First-principles data

With G0W0@r2SCAN, we obtain for NiMnF6 [R-3, rhombohedral] (start: r²SCAN) a G0W0 quasiparticle band gap (r2SCAN starting point) of 3.82 eV, a spin-conserving E_g^dir (G0W0/r²SCAN) of 4.26 eV, a spin splitting of the conduction band edge (r2SCAN+G0W0) of 0.41 eV and a valence band edge spin splitting (G0W0 on r2SCAN) of 0.82 eV.